Calculated properties

Compound, Space group, Functional, Enthalpy of mixing ΔH_mix from the C2/m end members NaSc₂AuO₄ and LiSc₂AuO₄ [meV atom⁻¹]
ordered Na₀.₅Li₀.₅Sc₂AuO₄, "P1̄, triclinic", DFT-PBE, 4.952